Computed values

We ran r²SCAN+rVV10 on a two-dimensional structure of Mo3Se2S4 and found that its E_vac − E_VBM is 5.92 eV.